{"formula": "GaV2C MAX phase", "case": "+3.6% axial strain in the [11-20] direction", "xc": "DFT-PBEsol", "volume [Å^3/atom]": 11.8}